- C1 Co3 Mn1 (space group Pm$\bar{3}$m): r2SCAN magnetic moment on the manganese atom 3.89 μ_B, magnetic moment on the cobalt atom 1.28 μ_B
- Zr2TaRh (space group P4/mmm): r2SCAN unscreened plasma energy of the conduction electrons 4.75 eV, smallest principal Drude plasma energy ħω_p 3.36 eV, energy of the lowest-lying plasmon 12.88 eV, plasmonic quality factor −ε$_{1}$/ε$_{2}$ at 633 nm 0.28, solar energy absorption of an opaque layer 36 %, luminous transmittance T$_{lum}$ for a 10 nm thin film 25 %
- Br4 Cs1 Ge1 Rb1 (space group I4mm): r2SCAN+rVV10 calculated band gap E$_{g}$ 1.27 eV
- Co2 Sc3 Sn4 (space group C2/m): r2SCAN d$_{NN}$(Co–Sn) 2.53 Å, d$_{NN}$(Sc–Co) 2.71 Å, d$_{NN}$(Sc–Sn) 2.96 Å
- C14H15ClN2O (space group P-1): r2SCAN+rVV10 d$_{NN}$(H–O) 0.98 Å, d$_{NN}$(H–N) 1.02 Å, d$_{NN}$(C–H) 1.08 Å, d$_{NN}$(C–N) 1.32 Å, C–C nearest-neighbor distance 1.37 Å, d$_{NN}$(H–Cl) 2.07 Å
- hexagonal CsMgPO$_{4}$·6H$_{2}$O: HSE06 calculated direct gap E$_{g}$^dir 6.81 eV, calculated E$_{gap}$ with SO coupling 6.81 eV
- barium plumbate (space group Imma): r2SCAN modulus of elasticity in shear 40.4 GPa, Young's modulus 109 GPa, Poisson's ratio (μ) 0.35, density 8.26 g cm⁻³, bulk modulus of elasticity 117 GPa, A^U 1.3; vs experimental value: BaPbO3 (perovskite, Pm-3m): density 8.3 g/cm³
- F5 K3 Np1 O2 (space group I4$_{1}$/amd): r2SCAN+U J$_{s}$ 0.061 T
- Mg1 Mn6 O12 (space group Cc): r2SCAN+U modulus of elasticity in shear 80.3 GPa, Young's modulus 199 GPa, Poisson's ratio (μ) 0.24, density 4.61 g cm⁻³, bulk modulus of elasticity 110 GPa, A^U 1.3
- Al2 Ni1 Y6 (space group P$\bar{6}$2m): r2SCAN magnitude of C$_{Q}$(Al) 11.8 MHz, highest pure quadrupole resonance frequency of aluminum 3.54 MHz
- LiBi3O4At2 (space group Amm2): r2SCAN electron effective mass m$_{n}$* (density of states) 0.46 mₑ, conduction band effective density of states N$_{c}$ at 300 K 7.8e+18 cm⁻³, CB1–CB2 separation 0.25 eV, hole effective mass m$_{h}$* 0.68 mₑ, hole density-of-states effective mass 1.9 mₑ, effective density of states at the valence band edge at 300 K 6.6e+19 cm⁻³
- B2 Co1 Fe1 (space group Pmn2$_{1}$): r2SCAN unscreened plasma energy of the conduction electrons 2.97 eV, smallest principal Drude plasma energy ħω_p 2.83 eV, plasmonic quality factor −ε$_{1}$/ε$_{2}$ at 633 nm 0.02, solar energy absorption of an opaque layer 43 %, luminous transmittance T$_{lum}$ for a 10 nm thin film 21 %, spectral width of the hyperbolic regime 0.00 eV
- La2 O2 Se3 Sn1 (space group Pnma): r2SCAN volume per atom 22.5 Å³/atom
- Mg2ZrSn (space group P4/mmm): r2SCAN Zr 4d projected DOS at the Fermi level (states/eV per Zr atom) 0.96, Sn 5s projected DOS at the Fermi level (states/eV per Sn atom) 0.013, Sn 5p projected DOS at the Fermi level (states/eV per Sn atom) 0.24
- In1 S1 Sc2 (space group R$\bar{3}$m): r2SCAN Re ε$_{r}$ at 633 nm wavelength -2.5, ε$_{2}$ at 633 nm 21
- Co1 Lu2 O14 S2 Te2 (space group P$\bar{1}$): r2SCAN+U electron effective mass m$_{n}$* (density of states) 8.0 mₑ, conduction band effective density of states N$_{c}$ at 300 K 5.7e+20 cm⁻³, energy of the next same-spin conduction band above the lowest conduction band 0.27 eV, energy offset to the CBM of the other spin channel 0.33 eV, hole effective mass m$_{h}$* 10 mₑ, hole density-of-states effective mass 6.2 mₑ